Calculated properties

Compound & Symmetry & System & Method & Remark & top zone-centre optical mode [cm^-1] \\
\hline
VFe3 & Pm-3m & - & DFT-LDA & without LO-TO splitting & 319 \\
TiZr2S2Se4 & C2/m & +1.5% biaxial strain in the (010) plane & rVV10 & without LO-TO splitting & 296 \\
N1 O1 P1 & Cc & - & r²SCAN & without LO-TO splitting & 1321 \\
Ir1 Mo1 & P4/mmm & - & vdW-DF2 & without LO-TO splitting & 143 \\